DFT results

formula & system & method & remark & ΔE$_B$(O 1s, initial state) with respect to the pristine-film O average [eV] & O 1s binding energy shift in the initial-state approximation, relative to the same atom without the defect [eV] \\
\hline
amorphous InGaZnO$_4$ & O atom (bonded to 1 In and 3 Zn; 3.32 Å from the defect) at interstitial H (charge -1; as a hydroxyl; nearest metals Zn at 2.3 Å, Zn at 2.5 Å, Ga at 2.6 Å, Zn at 2.6 Å and Ga at 2.7 Å) & DFT-r2SCAN & not checked against measurements; a learned potential made the glass; metals trap two of the electrons, and in HSE06 such forms are almost never as stable as charge +1; without the cell's charged background, about 0.2 eV higher per unit of positive charge; with the core hole its sign may differ & 0.24 & -0.08 \\
amorphous indium gallium zinc oxide with an atomic ratio of In:Ga:Zn = 3:1:1 & O atom (bonded to 2 In, 1 Ga and 1 Zn; 2.49 Å from the defect) at an O vacancy holding two H (charge 0; as two H on metals; the missing O was bonded to 3 In and 1 Ga; nearest metals Ga at 1.8 Å, In at 2.3 Å, In at 2.7 Å, In at 2.7 Å and In at 3.4 Å) & DFT-r2SCAN & not checked against measurements; a learned potential made the glass; with the core hole its sign may differ & 0.21 & 0.03 \\
amorphous indium gallium zinc oxide with an atomic ratio of In:Ga:Zn = 4:1:1 & O atom (bonded to 4 In; 2.66 Å from the defect) at an O vacancy holding one H (charge +1; as H on metal; the missing O was bonded to 4 In; nearest metals In at 2.0 Å, In at 2.1 Å, In at 2.2 Å, In at 2.8 Å and In at 3.7 Å) & DFT-r2SCAN & not checked against measurements; a learned potential made the glass; without the cell's charged background, about 0.2 eV higher per unit of positive charge; with the core hole its sign may differ & -0.19 & 0.27 \\
amorphous In-Ga-O with In:Ga = 1:1 & O atom (bonded to 1 In and 2 Ga; 2.55 Å from the defect) at an O vacancy holding one H (charge -1; as H on metal; the missing O was bonded to 3 In and 1 Ga; nearest metals Ga at 1.7 Å, In at 1.8 Å, In at 2.5 Å, Ga at 3.6 Å and Ga at 3.7 Å) & DFT-r2SCAN & not checked against measurements; a learned potential made the glass; metals trap two of the electrons, and in HSE06 such forms are almost never as stable as charge +1; without the cell's charged background, about 0.2 eV higher per unit of positive charge; with the core hole its sign may differ & -0.13 & 0.28 \\
amorphous In-Ga-Zn oxide (In:Ga:Zn = 4:2:3) & O atom (bonded to 1 In, 2 Ga and 1 Zn; 3.28 Å from the defect) at interstitial H (charge -1; as a hydroxyl; nearest metals Zn at 2.4 Å, Ga at 2.5 Å, Zn at 3.0 Å, In at 3.2 Å and Ga at 3.3 Å) & DFT-r2SCAN & not checked against measurements; a learned potential made the glass; it may ionize in a larger cell; metals trap two of the electrons, and in HSE06 such forms are almost never as stable as charge +1; includes a lasting rearrangement of the glass; without the cell's charged background, about 0.2 eV higher per unit of positive charge; with the core hole its sign may differ & 0.37 & -0.04 \\
amorphous In-Ga-Zn oxide (In:Ga:Zn = 1:3:6) & O atom (bonded to 1 Ga and 2 Zn; to 1 In and 3 Zn without the defect; 2.60 Å from the defect) at interstitial H (charge -1; as a hydroxyl; nearest metals Zn at 2.4 Å, Ga at 2.4 Å, Zn at 2.6 Å, Ga at 2.9 Å and Zn at 3.2 Å) & DFT-r2SCAN & not checked against measurements; a learned potential made the glass; it may ionize in a larger cell; metals trap two of the electrons, and in HSE06 such forms are almost never as stable as charge +1; without the cell's charged background, about 0.2 eV higher per unit of positive charge; with the core hole its sign may differ & -0.99 & -0.76 \\
amorphous indium gallium zinc oxide with an atomic ratio of In:Ga:Zn = 2:1:1 & O atom (bonded to 2 Ga and 2 Zn; 3.25 Å from the defect) at an O vacancy (charge 0; the missing O was bonded to 2 In and 2 Zn; nearest metals Zn at 1.6 Å, Zn at 1.9 Å, In at 2.1 Å, In at 2.5 Å and Ga at 3.4 Å) & DFT-r2SCAN & not checked against measurements; a learned potential made the glass; with the core hole its sign may differ & 0.52 & 0.06 \\
amorphous In-Ga-Zn oxide (In:Ga:Zn = 5:1:6) & O atom (bonded to 4 Zn; 2.75 Å from the defect) at interstitial H (charge +1; as a hydroxyl; nearest metals Zn at 2.5 Å, Zn at 2.6 Å, In at 2.6 Å, In at 2.6 Å and In at 2.8 Å) & DFT-r2SCAN & not checked against measurements; a learned potential made the glass; without the cell's charged background, about 0.2 eV higher per unit of positive charge; with the core hole its sign may differ & 0.06 & -0.03 \\
amorphous In-Ga oxide (In:Ga = 1:2) & O atom (bonded to 3 Ga; 2.49 Å from the defect) at an O vacancy holding one H (charge +1; as H on metal; the missing O was bonded to 4 Ga; nearest metals Ga at 1.8 Å, Ga at 2.0 Å, Ga at 2.2 Å, Ga at 2.2 Å and Ga at 3.3 Å) & DFT-r2SCAN & not checked against measurements; a learned potential made the glass; without the cell's charged background, about 0.2 eV higher per unit of positive charge; with the core hole its sign may differ & -0.15 & 0.49 \\
amorphous In-Ga oxide (In:Ga = 3:1) & O atom (bonded to 2 In and 1 Ga; 3.63 Å from the defect) at interstitial H (charge +1; as a hydroxyl; nearest metals In at 2.5 Å, In at 2.7 Å, In at 2.7 Å, Ga at 2.8 Å and Ga at 2.9 Å) & DFT-r2SCAN & not checked against measurements; a learned potential made the glass; includes a lasting rearrangement of the glass; without the cell's charged background, about 0.2 eV higher per unit of positive charge; with the core hole its sign may differ & 0.03 & 0.08 \\
amorphous indium gallium zinc oxide with an atomic ratio of In:Ga:Zn = 1:3:2 & O atom (bonded to 3 Ga; 3.31 Å from the defect) at an O vacancy holding one H (charge +1; as H on metal; the missing O was bonded to 2 Ga and 1 Zn; nearest metals Ga at 1.7 Å, Zn at 1.9 Å, Ga at 2.1 Å, Ga at 2.9 Å and In at 3.5 Å) & DFT-r2SCAN & not checked against measurements; a learned potential made the glass; without the cell's charged background, about 0.2 eV higher per unit of positive charge; with the core hole its sign may differ & 0.51 & 0.02 \\
amorphous indium gallium zinc oxide with an atomic ratio of In:Ga:Zn = 1:1:4 & O atom (bonded to 1 In, 1 Ga and 2 Zn; 3.73 Å from the defect) at an O vacancy (charge +2; the missing O was bonded to 2 In, 1 Ga and 1 Zn; nearest metals In at 1.9 Å, Zn at 2.0 Å, Ga at 2.4 Å, In at 2.6 Å and Zn at 3.2 Å) & DFT-r2SCAN & not checked against measurements; a learned potential made the glass; without the cell's charged background, about 0.2 eV higher per unit of positive charge; with the core hole its sign may differ & 0.34 & -0.41 \\
amorphous indium gallium zinc oxide with an atomic ratio of In:Ga:Zn = 1:2:1 & O atom (bonded to 1 In and 2 Ga; 2.61 Å from the defect) at an O vacancy holding one H (charge -1; as H on metal; the missing O was bonded to 1 In, 2 Ga and 1 Zn; nearest metals Ga at 1.8 Å, In at 2.0 Å, In at 2.2 Å, Zn at 2.5 Å and In at 3.2 Å) & DFT-r2SCAN & not checked against measurements; a learned potential made the glass; the structure isn't a minimum in HSE06; metals trap two of the electrons, and in HSE06 such forms are almost never as stable as charge +1; without the cell's charged background, about 0.2 eV higher per unit of positive charge; with the core hole its sign may differ & -0.20 & -0.01 \\
amorphous indium gallium zinc oxide with an atomic ratio of In:Ga:Zn = 3:1:2 & O atom (of a hydroxyl; neighbours Ga at 1.84 Å (which has 4 O), In at 2.21 Å (6 O); H at 0.966 Å; 0.97 Å from the defect) at interstitial H (charge -1; as a hydroxyl; nearest metals Ga at 2.3 Å, In at 2.7 Å, In at 2.7 Å, Zn at 3.1 Å and In at 3.2 Å) & DFT-r2SCAN & not checked against measurements; a learned potential made the glass; metals trap two of the electrons, and in HSE06 such forms are almost never as stable as charge +1; includes a lasting rearrangement of the glass; without the cell's charged background, about 0.2 eV higher per unit of positive charge; with the core hole its sign may differ & 0.41 & 0.39 \\
amorphous indium gallium zinc oxide with an atomic ratio of In:Ga:Zn = 2:1:2 & O atom (bonded to 2 In, 1 Ga and 1 Zn; 2.96 Å from the defect) at interstitial H (charge -1; as a hydroxyl; nearest metals Ga at 2.3 Å, In at 2.4 Å, Zn at 2.7 Å, In at 2.7 Å and Zn at 2.8 Å) & DFT-r2SCAN & not checked against measurements; a learned potential made the glass; it may ionize in a larger cell; metals trap two of the electrons, and in HSE06 such forms are almost never as stable as charge +1; without the cell's charged background, about 0.2 eV higher per unit of positive charge; with the core hole its sign may differ & -0.05 & 0.20 \\
amorphous indium gallium zinc oxide with an atomic ratio of In:Ga:Zn = 2:2:1 & O atom (of a hydroxyl; neighbours Ga at 1.82 Å (which has 4 O), In at 2.13 Å (6 O); H at 1.010 Å; 1.01 Å from the defect) at interstitial H (charge +1; as a hydroxyl; nearest metals Ga at 2.3 Å, Ga at 2.3 Å, Zn at 2.4 Å, Zn at 2.5 Å and In at 2.6 Å) & DFT-r2SCAN & not checked against measurements; a learned potential made the glass; includes a lasting rearrangement of the glass; without the cell's charged background, about 0.2 eV higher per unit of positive charge; with the core hole its sign may differ & 0.30 & 0.22 \\